CrPd3Cu3, (0001) surface slab, thickness t ≈ 11 Å (ordered-cell indices), V substitution at the outermost Cr sites | r2SCAN | work function 4.76 eV